La on Ti's site in La2Ti2O7 (space group P21) (site 2a at 0.47 0.09 0.38) was studied in r2SCAN with HSE06 band edges (remark: further charges may be stable), where its emission width at 300 K (electron capture at charge 0) equals 0.79 eV.